Task: estimate the DD-r2SCAN result for Taᵢ in m-hafnium oxide (net spin 1 μB at charge 0 and 0 μB at charge -1).
Answer: transition level above valence band (0/-1) 5.60 eV and transition level below conduction band (0/-1) 0.98 eV

Task: estimate the dielectric-dependent range-separated hybrid r2SCAN result for B interstitial inside the layer of free-standing monolayer 2H-WS₂ (remark: the same atoms are lower as another defect; such values missed their lab check).
Answer: transition level above valence band (+1/0) 1.52 eV, transition level below conduction band (+1/0) 1.40 eV, transition level relative to the vacuum level (+1/0) -4.91 eV, transition level above valence band (0/-1) 2.06 eV, transition level below conduction band (0/-1) 0.87 eV and transition level relative to the vacuum level (0/-1) -4.37 eV

Task: estimate the HSE06 result for Ag_Ga in β-gallium oxide [C2/m] (on the Ga site with 6 O neighbours at a mean 2.00 Å, net spin 1 μB at charge +1 and 2 μB at charge 0).
Answer: transition level above valence band (+1/0) 1.05 eV and transition level below conduction band (+1/0) 3.16 eV

Q: What does dielectric-dependent range-separated hybrid r2SCAN give for H_ads on free-standing monolayer penta-PdS₂ (remark: such values missed their lab check)?
A: The transition level above valence band (+1/0) is 1.14 eV, the transition level below conduction band (+1/0) is 1.62 eV, the transition level relative to the vacuum level (+1/0) is -5.39 eV, the transition level above valence band (0/-1) is 1.74 eV, the transition level below conduction band (0/-1) is 1.02 eV and the transition level relative to the vacuum level (0/-1) is -4.79 eV.

Task: estimate the rev-vdW-DF2 result for CH on S's site in free-standing monolayer 1T-SnS2 (remark: one charge is never the lowest in HSE06 (negative U); such values missed their lab check).
Answer: transition level above valence band (+1/0) 0.85 eV, transition level below conduction band (+1/0) 0.64 eV, transition level relative to the vacuum level (+1/0) -6.10 eV, transition level above valence band (0/-1) 0.60 eV, transition level below conduction band (0/-1) 0.89 eV and transition level relative to the vacuum level (0/-1) -6.35 eV

Task: estimate the DD-RSH-CAM result for interstitial Ru in zinc-blende BP [F-43m] (remark: a lower state may be missing; less sure for a partly filled d or f shell; this method missed its lab check).
Answer: transition level above valence band (+1/0) 0.64 eV, transition level below conduction band (+1/0) 1.31 eV, transition level above valence band (0/-1) 1.72 eV and transition level below conduction band (0/-1) 0.23 eV

Task: estimate the rev-vdW-DF2 result for Zn substitutional at the Sn site of freestanding single-layer 1T-SnSe₂ (remark: such values missed their lab check).
Answer: transition level above valence band (0/-2) 1.18 eV, transition level below conduction band (0/-2) -0.47 eV and transition level relative to the vacuum level (0/-2) -5.00 eV

Q: What does DD-RSH-CAM + a hydrogenic model with r2SCAN's band mass give for Kᵢ in diamond cubic silicon [Fd3̄m] (remark: a lower state may be missing; this method missed its lab check)?
A: The transition level above valence band (+1/0) is 1.06 eV and the transition level below conduction band (+1/0) is 0.03 eV.
Measurements on Si (Fd-3m) find a defect level below the conduction band of 0.1 eV (for K, donor, interstitial, ion-implanted, annealed 670 C) and a defect level below the conduction band of 0.073 eV (for K, donor, interstitial, ion-implanted, annealed 620 C).

Task: estimate the G₀W₀@r2SCAN + r2SCAN relaxation energies result for C on O's site in Cu2O [Pn-3m] (remark: spin-orbit coupling matters here, and is left out; the carriers probably lie mostly on the host's atoms; not converged with the cell's size; not checked against measurements).
Answer: transition level above valence band (0/-1) 0.84 eV

Q: What does r2SCAN+rVV10 give for Ru on Mo's site in free-standing monolayer 2H-MoSe2 (remark: such values missed their lab check)?
A: The transition level above valence band (0/-1) is 1.57 eV, the transition level below conduction band (0/-1) is 0.00 eV and the transition level relative to the vacuum level (0/-1) is -4.01 eV.

Q: What does rev-vdW-DF2 give for an adatom of K on free-standing monolayer 2H-MoS2 (remark: a shallow level, mostly set by the cell's size; depends on the cell's size; such values missed their lab check)?
A: The transition level above valence band (+1/0) is 1.38 eV, the transition level below conduction band (+1/0) is 0.35 eV and the transition level relative to the vacuum level (+1/0) is -4.78 eV.

Task: estimate the r2SCAN with HSE06 band edges result for Crᵢ in ZnInGaO₄ (indium gallium zinc oxide) [R3m] (remark: a lower state may be missing; less sure for a partly filled d or f shell; a charge may not be stable; an unsure finite-size correction; the carriers may be the host's own; the host's gap may be too narrow; the guest may have taken a host atom's site).
Answer: transition level above valence band (+5/+4) 0.24 eV and transition level below conduction band (+5/+4) 2.79 eV

Task: estimate the DD-RSH-CAM result for Ti_Ge in rhombohedral germanium telluride (remark: spin-orbit coupling matters here, and is left out; less sure for a partly filled d or f shell; a charge may not be stable; this method missed its lab check).
Answer: transition level above valence band (+1/0) 0.06 eV and transition level below conduction band (+1/0) 0.49 eV

Task: estimate the DD-RSH-CAM result for Li_C in 4H-silicon carbide (on the 2a site with 4 Si neighbours at a mean 1.89 Å) (remark: a charge may not be stable).
Answer: transition level above valence band (0/-1) 2.32 eV and transition level below conduction band (0/-1) 1.01 eV

Q: What does PBEsol on r2SCAN geometries give for an additional copper atom in an amorphous SiBCN matrix containing 8% hydrogen (mean over cells' lowest sites) (remark: not checked against measurements; the glass is a bond-switching model; the guest binds to a flaw of the glass in some cells; a charge between them is left out, as it didn't stay on the guest)?
A: The transition level above valence band (+1/-1) is 0.90 eV.

Q: What does DD-r2SCAN give for P_O in alpha-alumina (net spin 0 μB at charge +7 and 1 μB at charge +6) (remark: it has rearranged away from the named sites; one charge is never the lowest (negative U); the same atoms are lower as another defect; an unsure charge correction)?
A: The transition level above valence band (+7/+6) is 4.47 eV and the transition level below conduction band (+7/+6) is 5.68 eV.

Task: estimate the DD-RSH-CAM result for La on Dy's site in Dy2O3 [Ia-3] (on the 8a site with 6 O neighbours at a mean 2.28 Å) (remark: less sure for a partly filled d or f shell; the host's gap may be too wide).
Answer: transition level above valence band (0/-1) 6.28 eV and transition level below conduction band (0/-1) 0.46 eV

Task: estimate the DD-RSH-CAM result for Clᵢ in wurtzite beryllium oxide [P6₃mc] (remark: a lower state may be missing; the guest may have taken a host atom's site; the carriers may be the host's own; a charge may not be stable; the host's gap may be too wide; this method missed its lab check).
Answer: transition level above valence band (+3/+1) 0.93 eV and transition level below conduction band (+3/+1) 10.75 eV

Q: What does HSE06 give for a single N-for-O substitution in an amorphous oxide with cation composition In:Ga:Zn = 10:1:1 (at an O site originally bonded to In at 2.01 Å, In at 2.12 Å, In at 2.14 Å) (remark: a learned potential made the glass; not checked against measurements, and a related check on crystals missed; one site in one model)?
A: The transition level above valence band (+1/-1) is 1.67 eV.

Q: What does DD-RSH-CAM give for Asᵢ in α-silicon nitride (remark: a lower state may be missing; a charge may not be stable; this method missed its lab check)?
A: The transition level above valence band (-1/-2) is 5.68 eV, the transition level below conduction band (-1/-2) is 1.57 eV, the transition level above valence band (-2/-3) is 5.80 eV and the transition level below conduction band (-2/-3) is 1.45 eV.

Q: What does HSE06 give for Si_O in monoclinic zirconia [P2₁/c] (on the 4e site with 3 Zr + 1 O neighbours at a mean 2.21 Å) (remark: the host's gap may be too narrow)?
A: The transition level above valence band (+4/+2) is 3.43 eV, the transition level below conduction band (+4/+2) is 1.84 eV, the transition level above valence band (+2/0) is 4.35 eV, the transition level below conduction band (+2/0) is 0.92 eV, the transition level above valence band (0/-2) is 4.63 eV and the transition level below conduction band (0/-2) is 0.63 eV.

Q: What does r2SCAN give for Nᵢ in bixbyite indium oxide (in its lowest form at each charge) (remark: not checked against measurements)?
A: The transition level above valence band (+2/+1) is 1.13 eV, the pressure coefficient of the transition level's height above the valence band (+2/+1) is -13 meV/GPa and the pressure coefficient of the transition level's depth below the conduction band (+2/+1) is 47 meV/GPa.

Q: What does HSE06 give for the W_Se defect in freestanding single-layer 2H-WSe₂ at +4% biaxial strain (remark: such values missed their lab check)?
A: The transition level above valence band (+2/+1) is -0.45 eV, the transition level below conduction band (+2/+1) is 1.94 eV, the transition level relative to the vacuum level (+2/+1) is -6.04 eV, the transition level above valence band (+1/0) is 0.29 eV, the transition level below conduction band (+1/0) is 1.20 eV and the transition level relative to the vacuum level (+1/0) is -5.30 eV.

Task: estimate the HSE06 + a hydrogenic model with r2SCAN's band mass result for Naᵢ in zinc-blende indium phosphide (remark: a lower state may be missing; this method missed its lab check).
Answer: transition level above valence band (+1/0) 1.42 eV and transition level below conduction band (+1/0) 0.00 eV

Q: What does HSE06 give for interstitial H next to interstitial N in wurtzite AlN [P63mc] (in its lowest form at each charge) (remark: not checked against measurements)?
A: The transition level above valence band (0/-2) is 4.39 eV, the pressure coefficient of the transition level's height above the valence band (0/-2) is 4 meV/GPa and the pressure coefficient of the transition level's depth below the conduction band (0/-2) is 40 meV/GPa.

Task: estimate the HSE06 result for Ptᵢ in α-quartz silica [P3₂21] (net spin 1 μB at charge -1 and 0 μB at charge -2, in a metastable form at charge -1) (remark: one charge is never the lowest (negative U)).
Answer: transition level above valence band (-1/-2) 4.40 eV and transition level below conduction band (-1/-2) 3.42 eV

Q: What does r2SCAN+rVV10 with HSE06 band edges give for C_Te in ZnTe (zinc telluride) [F4̄3m] (remark: spin-orbit coupling matters here, and is left out; a charge may not be stable)?
A: The transition level above valence band (0/-1) is 0.18 eV, the transition level below conduction band (0/-1) is 2.15 eV, the transition level above valence band (-1/-2) is 0.40 eV and the transition level below conduction band (-1/-2) is 1.93 eV.

Task: estimate the DD-RSH-CAM result for N_Se in cristobalite-like germanium diselenide [I4̄2d] (remark: a lower state may be missing; a charge may not be stable; this method missed its lab check).
Answer: transition level above valence band (+1/0) 0.14 eV and transition level below conduction band (+1/0) 2.74 eV

Q: What does HSE06 give for B_Ti in tetragonal barium titanate (remark: the perfect host is probably unstable at 0 K; the host's gap is unsure; not checked against measurements)?
A: The transition level above valence band (+3/+2) is 0.39 eV and the transition level below conduction band (+3/+2) is 2.98 eV.

Task: estimate the G₀W₀@r2SCAN + r2SCAN+rVV10 relaxation energies result for P_S in 1T-hafnium disulfide [P3̄m1] (remark: not converged with the cell's size; not checked against measurements).
Answer: transition level above valence band (0/-1) 0.63 eV

Task: estimate the r2SCAN+rVV10 on r2SCAN geometries result for amorphous Si₂N₂O with one added Al atom (mean over cells' lowest sites) (remark: not checked against measurements; a learned potential made the glass; the guest binds to a flaw of the glass in some cells; a charge between them is left out, as it didn't stay on the guest).
Answer: transition level above valence band (+3/+1) 0.50 eV

Q: What does r2SCAN+rVV10 on r2SCAN geometries give for a single Ru interstitial in silicon-rich amorphous SiN:H with 13% H content (mean over cells' lowest sites) (remark: not checked against measurements; the glass is a bond-switching model)?
A: The transition level above valence band (+2/+1) is 0.05 eV, the transition level above valence band (+1/0) is 0.25 eV and the transition level above valence band (0/-1) is 2.29 eV.